Simulation summary

Compound, Space group, System, Method, Remark, Result
hexagonal HfB2, P6/mmm, "N trapped at a vacancy of B, N neighboring 2 B, incl. B vacancy formation, μ_N from N2(g), μ_B from pure B", r2SCAN+rVV10 on rescaled r2SCAN geometries, not checked against measurements, dissolution energy neglecting zero-point vibrations 3.66 eV; ZPE-corrected solution energy (ZPE from r2SCAN) 3.65 eV
the reaction CH3CH(CH3)OH* → CH3CH(CH2)OH* + H* on Ru(0001) precovered with 2.9 CH2CHCH2 per nm², -, 1.02 nm² cell, harmonic transition-state theory on optB88-vdW//rev-vdW-DF2, "the same calculation in rev-vdW-DF2 missed its lab check on clean surfaces' barriers; may be too fast, as any rise to the separated fragments isn't counted", "log10(k_1/s⁻¹), forward step, T = 200 °C 3.3; log10(k_1/s⁻¹), forward step, T = 300 °C 4.8; log10(k_1/s⁻¹), forward step, T = 400 °C 5.9"
"hydroxylated MgO(111), with 13.1 bridging OH per nm²", -, "C atom (in C5H5MgO3; bonded to H, 2 C and Mg) of the adsorbed product of the step O-Mg(C5H5)* + O3 → O-Mg(C5H5O3)* (earlier: MgCp2 binds at O-H and loses Cp as CpH), coverage 1.09 per nm²", PBEsol ΔSCF on r2SCAN+rVV10 geometries, not checked against measurements; the product may have lower forms, "chemical shift of the C 1s binding energy against C with H, 2 C and Mg neighbours in magnesocene vapour -3.30 eV"
a free-standing (101) film of 4 cation layers cut from anatase (I41/amd) TiO2, -, "2×1 cell, with 1 × (O replaced by 2 Cl) on each face per 39 Å² cell", r2SCAN+rVV10, not checked against measurements, "surface energy per unit area (mean of both faces, relative to the crystal and free HCl and H2O at 0 K) 0.41 J/m^2; reaction energy ΔE_r of the pristine film with HCl, releasing H2O, per O replaced by 2 Cl (negative if favourable) -1.037 eV; abs(E_vac(top face) − E_vac(bottom face)) 0.00 eV; change in ionization potential relative to the bare film (from the bulk VBM, averaged over both surfaces) 1.05 eV"
"Al(CH3)3(ads) → Al(CH3)2(ads) + CH3(ads) on Al3Ti(110) (Al termination, F precoverage 15.0 nm⁻²)", -, lateral cell area: 1.4 nm², harmonic transition-state theory on rev-vdW-DF2, this method missed its lab check on clean surfaces' barriers; the surface itself rearranges; the layer has a lower arrangement that the search missed; the saddle has no imaginary mode on a rigid slab; may include a further rebuilding of the surface; the saddle is mainly another motion than the bond's breaking, "log10(k_1/s⁻¹), forward step, T = 200 °C 4.8; log10(k_1/s⁻¹), forward step, T = 300 °C 5.9; log10(k_1/s⁻¹), forward step, T = 400 °C 6.7"
pristine Cu(110), -, "ordered monolayer of the amine C8H19N (R-NH2 → RNH2*, R = octyl), 4.46 molecules/nm², 2 per cell", optB88-vdW on rev-vdW-DF2 geometries, not checked against measurements; a thicker slab binds a little more weakly, "ΔE_rxn per molecule (vs uncoated surface + gas, negative if favourable) -1.64 eV"
"AlN(0001), with NH2 on three in four of the top Al atoms and NH3 on the rest, then modified (NH2 replaced by F: 1.0 per nm²)", -, "recoil ejection of AlF from the surface, outward momentum normal to the surface imparted to the entire AlF moiety, attached via 3 Al–N bonds with its Al lying 2.52 Å beneath the topmost atom, 1.00 nm² simulation cell, 0 K", r2SCAN molecular dynamics, "not checked against measurements; may be off, as the trajectory didn't conserve energy well; the threshold for a recoil of one of its atoms alone could be quite different", recoil ejection threshold for Al leaving as AlF(NH2)2 15.3 eV
clean (110) facet of NiAl, -, "ordered monolayer of the phosphonic acid C2H7O3P (R-PO(OH)2 → RPO3H* + ½ H2, R = ethyl), 4.33 molecules/nm², 1 per cell", r2SCAN+rVV10 on rev-vdW-DF2 geometries, this kind of calculation missed its lab check; such changes were mostly too negative, ΔΦ -2.07 eV
α-As2Te3, -, "Ca dopant on an As site, 4i lattice site, nearest-neighbour shell of 3 Te atoms, mean separation 2.67 Å", r2SCAN+rVV10, -, calcium Bader net charge at a total defect charge of +1 1.47 e; calcium Bader net charge at a total defect charge of -1 1.41 e
monoclinic ZrO2, -, "As dopant on an O site, at the 4e position, surrounded by 3 zirconium and 1 oxygen atoms averaging 2.21 Å away", HSE06 hybrid DFT, -, "distance between As and its nearest neighbor O in the +7 charge state 1.74 Å; off-center distance of the As dopant, charge state +7 1.83 Å"
α-quartz SiO2, -, "Os dopant on a Si site, charge +2, spin 1, about C2 symmetry, nucleus: O with 1 Si at 1.72 Å and 1 Os at 1.77 Å, 1.77 Å from the atom with the most spin, mean of 2 alike", HSE06 hybrid DFT, the ground state is unsure, smallest-magnitude principal value of the ¹⁷O hyperfine tensor 7.80 MHz; principal component of A(¹⁷O) with the second-largest magnitude -14.1 MHz; principal component of A(¹⁷O) with the largest absolute value -24.1 MHz; A_iso^core(¹⁷O) 12.5 MHz
the reaction (CH3)2NNH2* → N(CH3)2* + NH2* on Mo(110) precovered with 1.8 CH2CHCHCH2 per nm², -, 1.12 nm² cell, rev-vdW-DF2, this method missed its lab check on clean surfaces' barriers; the layer has a lower arrangement that the search missed; any barrier to entering the layer is left out, energy of the activated complex relative to the reactant in the gas phase -1.20 eV
aqueous cleavage of the Si-O bond of Si(CH=CH2)(CH3)2-OSiH3 (a cluster model of a silylated oxide or low-k film) by F⁻, -, "1 M etchant, 3 more waters treated explicitly, associative channel", ωB97M-V/SMD//B3LYP-D4, this method missed its lab check; the change with temperature is unreliable, maximum Gibbs energy rise from the reactants or any minimum to a later transition state at 80 °C 94.2 kJ/mol; lg(k/s⁻¹) per bond from Eyring theory at 80 °C and c(etchant) = 1 mol/L -1.1
"Mg-doped AlP (F-43m, 7.6×10²⁰ cm⁻³, 3.12% of Al sites substituted)", -, "periodic neutral impurities, r2SCAN lattice of the undoped host, spin-orbit coupling neglected", LAK on r2SCAN geometries, not checked against measurements, shift of the lowest VBM sublevel (doped − undoped) -0.390 eV; spectral weight carried by the lowest component of the split valence band maximum 10 %; doping-induced shift of the second-lowest VBM-derived level 0.092 eV; share of the valence-band-edge spectral weight in the second-lowest split level 89 %
3C-SiC, -, "Ni dopant on a Si site, 3C polytype, charge -1, spin 3/2, about Td symmetry, nucleus: Si with 4 C at 1.88 to 1.89 Å, 6.16 Å from the atom with the most spin, mean of 12 alike", r2SCAN on HSE06 geometries, the isotropic part lacks core polarization, isotropic part of the ²⁹Si hyperfine tensor -0.52 MHz; A_dip(²⁹Si) (A∥ = A_iso + 2A_dip) -0.19 MHz
amorphous indium-gallium oxide (1:1 In:Ga), -, "O atom (bonded to 2 In and 1 Ga; 3.23 Å from the defect) at an O vacancy (charge +2; the missing O was bonded to 3 Ga; nearest metals Ga at 2.2 Å, Ga at 2.2 Å, Ga at 2.8 Å, Ga at 2.9 Å and Ga at 3.5 Å)", LAK on r2SCAN geometries, such values missed their lab check; a learned potential made the glass, ¹⁷O quadrupole coupling constant (C_Q) 5.69 MHz
wurtzite GaN, P63mc, "Mn on Ga's site next to Sn on Ga's site, charge 0, spin 5/2, about C1 symmetry, nucleus: Mn with 4 N at 2.05 to 2.09 Å, part of the defect and with the most spin", DD-PBE0 on HSE06 geometries, not checked against measurements, nuclear quadrupole coupling constant of ⁵⁵Mn 15.9 MHz
reaction of the NH2O⁻ ion with SiH(GeH3)2-H (a cluster model of SiGe) in water that breaks the Si-H bond, -, "1 M etchant, 3 more waters treated explicitly, associative channel", ωB97M-V/SMD//B3LYP-D4, "this method missed its lab check; no saddle was found, so a constrained structure stands in for it", free energy of the Si–O bond-forming transition state TS1 relative to the isolated reactants at 25 °C 27.7 kJ/mol
"one Sr atom on suspended single-layer 1T-HfSe2 with a closest-spaced pair of V_Se, one per face", -, transition state for permeation through the layer, r2SCAN+rVV10, the spin state depends on the k-mesh, Hirshfeld-partitioned spin magnetization on Sr 0.17 Bohr magnetons; total magnetic moment 2 Bohr magnetons
an N vacancy near the interface of Si3N4 on the polar faces of Al0.25Ga0.75N, -, "1.4 Å into the amorphous Si3N4 from interface 2, the N face, (000-1), of Al0.25Ga0.75N against Si3N4, total charge +1, reaction: the N vacancy + H2 → 2 H on its cations", r2SCAN meta-GGA, one path at one site in one model; the bonds that change differ from those named; the reactants have a lower arrangement; only H's modes are counted; not checked against measurements, "ZPE correction to E_a,fwd with ordinary hydrogen (protium) -0.027 eV; zero-point energy of the transition state minus that of the reactant state, with deuterium -0.019 eV; ΔZPE‡_rev (H) -0.090 eV; ZPE correction to the reverse activation energy (D) -0.064 eV; zero-point energy contribution to ΔE of reaction, with hydrogen 0.063 eV; reaction-energy shift from zero-point motion for ²H 0.045 eV"
SrZrO3 perovskite (2 Sc_Zr + 1 O vacancy per 8 f.u.), -, "Pm-symmetry configuration, lowest in energy of those found, stress σ = 0", DD-PBE0 on r2SCAN+rVV10 geometries, not checked against measurements, calculated band gap 5.06 eV
one As atom filling a single Zr vacancy 1.1 Å beneath the Si-terminated (021) facet of ZrSi2, -, "cell axes ordered c < a < b, As displaced from the lattice site after relaxation", BEEF-vdW on rescaled rev-vdW-DF2 geometries, "the same calculation in rev-vdW-DF2 missed its lab check on pure metals; metastable, as a structure with a displaced host atom lies lower; reference state: metastable, as a structure with a displaced host atom lies lower", "solute segregation energy (zero at the corresponding site 4.6 Å deep, negative where this site is more stable) -0.95 eV"
a-TiSi2O6, -, one CH4 molecule, rev-vdW-DF2 on r2SCAN+rVV10 geometries, "not checked against measurements; a learned potential made the glass; in some cells a lower path may be missing, or counted from a lower form of the glass", "energy barrier for diffusion along the easiest path through the glass (highest point minus lowest-energy site, median of 5 supercells) 2.07 eV"
amorphous gallium-zinc oxide (2:1 Ga:Zn), -, "Zn atom (bonded to 3 O and 1 H; to 3 O without the defect; 1.82 Å from the defect) at interstitial H (charge -1; as H on metal; nearest metals Ga at 1.6 Å, Zn at 1.8 Å, Zn at 3.0 Å, Ga at 3.4 Å and Ga at 3.4 Å)", LAK on r2SCAN geometries, such values missed their lab check; a learned potential made the glass; usually not the lowest form at this charge, nuclear quadrupole coupling constant C_Q of ⁶⁷Zn 27.7 MHz